DFT results

crystal  symmetry  theory  result
Tl2HfSi2O7  P21/m  r2SCAN shifted to the HSE06 gap  refractive index at 589 nm in a direction 20° from the a axis 1.96; refractive index n_b at 589 nm 2.03; principal refractive index at 589 nm (axis inclined 38° to c) 2.05
C3H4ON2S  P-1  r2SCAN+rVV10 shifted to the HSE06 gap  refractive index at 589 nm in a direction 37° from the a axis 1.62; RI at 589 nm (vibration direction 47° from b) 1.87; RI at 589 nm (vibration direction 43° from b) 2.23
Rb2MoS4  Pnma  r2SCAN+rVV10 shifted to the HSE06 gap  refractive index n_a at 589 nm 2.58; refractive index n_b at 589 nm 2.68; index of refraction along c at a wavelength of 589 nm 2.66
C18H16ClNO  P21  r2SCAN+rVV10 shifted to the HSE06 gap  refractive index n_b at 589 nm 1.74; principal refractive index at 589 nm (axis inclined 29° to c) 1.77; refractive index at 589 nm in a direction 30° from the a axis 1.96
NaMnP2O7  P21  r2SCAN+U shifted to the HSE06 gap  principal refractive index at 589 nm (axis inclined 9° to c) 1.69; refractive index n_b at 589 nm 1.77; refractive index at 589 nm nearly normal to the bc plane 1.79
PuBr3-type neodymium tribromide  -  r2SCAN+rVV10 shifted to the HSE06 gap  refractive index n_a at 589 nm 2.18; refractive index n_b at 589 nm 2.07; index of refraction along c at a wavelength of 589 nm 2.14
RbCoSeCl6  P1  r2SCAN+U+rVV10 shifted to the HSE06 gap  RI at 589 nm (vibration direction 44° from b) 2.08; refractive index at 589 nm in a direction 43° from the a axis 2.13; principal refractive index at 589 nm (axis inclined 51° to c) 3.69
Bi4O4Se3  Amm2  r2SCAN shifted to the HSE06 gap  refractive index n_a at 589 nm 4.74; refractive index n_b at 589 nm 3.77; index of refraction along c at a wavelength of 589 nm 3.30
In3O3(PO4)  R3m  r2SCAN shifted to the HSE06 gap  refractive index perpendicular to the c axis at 589 nm 1.79; index of refraction along c at a wavelength of 589 nm 1.82
Sn3VBr8  R-3m  r2SCAN+U+rVV10 shifted to the HSE06 gap  refractive index perpendicular to the c axis at 589 nm 2.39; index of refraction along c at a wavelength of 589 nm 2.27
rhombohedral K2Sn2O3  R-3m  r2SCAN shifted to the HSE06 gap  refractive index perpendicular to the c axis at 589 nm 2.47; index of refraction along c at a wavelength of 589 nm 2.14
C7H6S5  P-1  r2SCAN+rVV10 shifted to the HSE06 gap  RI at 589 nm (vibration direction 36° from b) 2.19; refractive index at 589 nm in a direction 5° from the a axis 2.27; principal refractive index at 589 nm (axis inclined 31° to c) 3.22
LiCuF6  C2/c  r2SCAN shifted to the HSE06 gap  refractive index at 589 nm in a direction 27° from the a axis 2.54; refractive index n_b at 589 nm 2.56; principal refractive index at 589 nm (axis inclined 29° to c) 2.67
Sr3Mn2O8  R-3m  r2SCAN+U shifted to the HSE06 gap  refractive index perpendicular to the c axis at 589 nm 2.06; index of refraction along c at a wavelength of 589 nm 2.09
ScAlCl6  C2  r2SCAN+rVV10 shifted to the HSE06 gap  refractive index at 589 nm normal to the ab plane 1.80; refractive index n_a at 589 nm 1.85; refractive index n_b at 589 nm 1.86
NdTbCu2O2Se2  P4mm  r2SCAN shifted to the HSE06 gap  refractive index perpendicular to the c axis at 589 nm 2.82; index of refraction along c at a wavelength of 589 nm 2.67